When WSr2O4 in I4/mmm (at 6 gigapascals) is calculated with DFT (PBE), the theoretical VBM–CBM gap is 0.00 eV. When a 2D sheet of ScInSTe2 (in-plane εxx = εyy = -1%) is calculated with DFT (PBEsol), the theoretical VBM–CBM gap is 0.17 eV. When a sheet of HfZrSe10 (+1% biaxial strain in its plane) is calculated with DFT (PBEsol), the theoretical VBM–CBM gap is 0.00 eV. We ran mBJ on InHF2 in P4/mmm (-2.4% biaxial strain in the (001) plane) and found that its theoretical VBM–CBM gap is 5.08 eV. We ran DFT (PBE) on B1 CaS and found that its theoretical VBM–CBM gap is 2.38 eV. As measured, it has a band gap of 4.43 eV (NaCl structure, 2 K, indirect, X-Gamma). When elpasolite LaLiCs2Cl6 (at 1 gigapascals) is calculated with HSE06@PBE (remark: doubtful: the result may have an error that comes from the set-up or the analysis), the theoretical VBM–CBM gap is 8.34 eV. We ran PBE+D3(BJ) on Al4PAs2Sb in Pm (+2.4% uniaxial strain along [001]) and found that its theoretical VBM–CBM gap is 0.65 eV. We ran GW (G0W0@PBE) on AlInN2 in P3m1 and found that its theoretical VBM–CBM gap is 1.50 eV. When Al0.5In0.5N (alloy, wurtzite, P63mc) is measured, the optical gap is 2.56 eV (film, sputtered on sapphire, degenerate n-type 10^20-10^21 cm-3, Burstein-Moss shifted). We ran r2SCAN meta-GGA on RuSi2 in Fm-3m and found that its theoretical VBM–CBM gap is 0.00 eV. We ran DFT (PBE) on WC-type NbN in P-6m2 (+2% biaxial strain parallel to (0001)) and found that its theoretical VBM–CBM gap is 0.00 eV. In experiments on unstrained NbN (δ, cubic, Fm-3m), the band gap is 0 eV (a metal, no gap). We ran DFT (PBEsol) on Sn2Ru in P42/mnm and found that its theoretical VBM–CBM gap is 0.00 eV. When NbCu3S4 in P-43m (in the unit cell of Cu3VS4) is calculated with DFT (PBE), the theoretical VBM–CBM gap is 1.67 eV.